Simulation summary

- wurtzite GaN (P63mc), Ca on Ga's site next to Cd on Ga's site, net spin 0 μB at charge 0 and 1 μB at charge -1: HISS (remark: the spin is unsure; may be a broken-symmetry spin state; such barriers missed their lab check, and real ones can be far lower) Marcus hole-capture barrier, q = -1 0.00 eV
- m-ZrO₂, pair made of a lanthanum atom occupying a zirconium lattice site and a scandium atom occupying a zirconium lattice site (La(Zr)–Sc(Zr)), charge -1, spin 1/2, about C1 symmetry, nucleus: Sc with 7 O at 2.03 to 2.66 Å, part of the defect, 2.04 Å from the atom with the most spin: DFT-HSE06 (remark: transition-metal guests' couplings missed their lab check; this charge is never the stable one) ⁴⁵Sc HFC principal component Aii (smallest by absolute value) -10.2 MHz, intermediate-magnitude principal value of the ⁴⁵Sc hyperfine tensor -12.7 MHz, ⁴⁵Sc A-tensor principal component of largest magnitude -13.0 MHz, core spin-polarisation part of the isotropic HFCC of scandium-45 1.47 MHz
- TiAlN₂ (I4₁/amd), carbon interstitial migration, at rest C takes a site of N and pushes that atom out, at the highest saddle for diffusion within the (001) plane, C next to 2 Al and 2 N and 4 Ti: DFT-r2SCAN (remark: rough, from a coarse k-mesh) defect relaxation volume 13.2 Å³
- gas-phase reaction SiH₂I₂ + (CH₃)₂NNH₂ → SiHI₂NHN(CH₃)₂ + H₂: CCSD(T)//ωB97X-D3(BJ) 298 K reaction enthalpy -64.3 kJ/mol
- thermal Ni ALD on Ni(111) with (EtCp)2Ni dosed before O₃, doses: 10 Pa for 2 s then 100 Pa for 10 s, with 5 s purges: a mean-field microkinetic model on r2SCAN+rVV10//rev-vdW-DF2 (worse than guessing on published processes) (remark: this model missed its lab check; the growth of metal is probably false, as such processes give oxides; the model has no sink for the precursor's carbon, so any that stays limits growth; saturation is unsure, as dense layers rebuild the surface) onset temperature of the ALD window in a scan from 50 to 400 °C 225 °C
- amorphous Si₃N₄ surface carrying 4.3 × 10¹⁴ NH₂/cm² and 4.3 × 10¹⁴ NH/cm², band of the Si-N stretch of NH2 bonded to Si (3 modes per cell) at the reacting site before the step N-H* + Hf(NMe2)4 → N-Hf(NMe2)3* + HNMe2, 1.2 nm² cell: DFT-PBEsol (remark: such values missed their lab check in r2SCAN+rVV10; one small patch, and a learned potential made the glass) harmonic freq. (intensity-weighted avg.) 808 1/cm
- amorphous In-Zn oxide (In:Zn = 1:3), O atom (bonded to 1 In and 3 Zn; 3.37 Å from the defect) at an O vacancy (charge +2; the missing O was bonded to 1 In and 2 Zn; nearest metals Zn at 2.2 Å, In at 2.2 Å, Zn at 2.2 Å, Zn at 2.5 Å and Zn at 2.8 Å): DFT-r2SCAN (remark: not checked against measurements; a learned potential made the glass; without the cell's charged background, about 0.2 eV higher per unit of positive charge; with the core hole its sign may differ) O 1s binding energy shift in the initial-state approximation, relative to the O mean in the pristine film 0.04 eV, O 1s binding energy shift in the initial-state approximation, relative to the same atom without the defect 0.09 eV
- amorphous oxide with a metal composition of In:Ga:Zn = 1:3:6, O atom (neighbours Ga at 1.85 Å (which has 4 O), Zn at 1.97 Å (3 O), Zn at 2.04 Å (5 O), Zn at 2.21 Å (4 O); 2.92 Å from the defect) at an O vacancy (charge 0; the missing O was bonded to 1 Ga and 3 Zn; nearest metals Ga at 1.6 Å, Zn at 1.6 Å, Zn at 2.1 Å, Zn at 2.4 Å and Ga at 3.4 Å), 1 eV broadening, energy scale calibrated to ZnO's measured peak: LAK with a full core hole on r2SCAN geometries (remark: not checked against measurements; a learned potential made the glass) absolute height of the 1st of 4 peaks in the oxygen K-edge absorption spectrum 0.89 Mb, O K-edge XANES peak height (absolute cross section, 2nd of 4 peaks) 0.78 Mb, O K-edge absorption cross section at the 3rd of 4 peaks 0.54 Mb, O K-edge absorption cross section at the 4th of 4 peaks 0.43 Mb
- thermal ALD of Ti5Si3 on Si/Ti-terminated Ti5Si3(0001) from Ti(N(CH3)2)2Cl2, then SiH3N(CH3)2, doses: 10 Pa for 2 s then 100 Pa for 10 s, with 5 s purges: a mean-field microkinetic model on r2SCAN+rVV10//rev-vdW-DF2 (worse than guessing on published processes) (remark: this model missed its lab check; growth from the precursor alone may be false; the model has no sink for the precursor's carbon, so any that stays limits growth; no growth of Ti5Si3, with solid SiC favoured; that may be false, as this functional puts deposition too far uphill; the precursor alone deposits more if its residues can form a compound) net Si growth per cycle at 400 °C 0.00 atoms/nm², net Ti growth per cycle at 400 °C 0.00 atoms/nm²
- amorphous InGaZnO₄ with a low mass density of 4.75 g cm⁻³, O atom (neighbours Zn at 1.85 Å (which has 3 O), In at 2.06 Å (5 O), In at 2.15 Å (5 O); 3.59 Å from the defect) at an O vacancy holding one H (charge 0; as H on metal; the missing O was bonded to 2 In and 1 Zn; nearest metals In at 1.6 Å, Zn at 2.4 Å, In at 2.4 Å, Ga at 3.0 Å and In at 3.7 Å): HSE06 on r2SCAN geometries (remark: not checked against measurements; a learned potential made the glass; it may ionize in a larger cell; this form is never the stable one in HSE06) ¹⁷O isotropic hfcc -57.9 MHz, principal ¹⁷O hyperfine coupling constant of smallest magnitude -45.9 MHz, principal ¹⁷O HFCC (middle in magnitude) -46.5 MHz, ¹⁷O hyperfine principal value (largest in magnitude) -81.3 MHz
- gaseous Pt(MeCp)Me2(NH2), name: amidodimethyl(methylcyclopentadienyl)platinum: G0W0@ωB97X-D3(BJ)//ωB97X-D3(BJ) (remark: not checked against measurements) electron binding energy of occupied level 25, numbered downward from the highest with degenerate levels taken together 27.4 eV
- added Cr atom in a-Si₃N₄, charge +2, Fermi level at mid-gap, mean over cells' lowest sites: DFT-r2SCAN (remark: not checked against measurements; a learned potential made the glass; the guest binds to a flaw of the glass in some cells; the glass settled further in some cells) dissolution energy relative to bulk Cr 1.06 eV, dissolution energy with respect to a free Cr atom -2.43 eV